DFT results

wurtzite GaN [P63mc], B on Ga's site next to Fe on Ga's site, charge 0, spin 5/2, about C1 symmetry, nucleus: Fe with 4 N at 1.95 to 2.02 Å, part of the defect and with the most spin by DD-PBE0 on HSE06 geometries (remark: transition-metal guests' couplings missed their lab check; the orbital term is left out, and may be large) => isotropic ⁵⁷Fe hyperfine coupling a -14.5 MHz, axial ⁵⁷Fe hyperfine coupling b (A∥ = a + 2b) -0.17 MHz
β-Ga2O3 [C2/m], Li replacing Ga complexed with Fe replacing Ga, charge 0, spin 5/2, on the Ga site with 4 O at a mean 1.84 Å and the Ga site with 6 O at a mean 2.00 Å, about C1 symmetry, nucleus: Fe with 6 O at 1.73 to 2.11 Å, part of the defect and with the most spin by r2SCAN on HSE06 geometries (remark: transition-metal guests' couplings missed their lab check; the orbital term is left out, and may be large) => isotropic ⁵⁷Fe hyperfine coupling a -11.9 MHz, axial ⁵⁷Fe hyperfine coupling b (A∥ = a + 2b) -3.53 MHz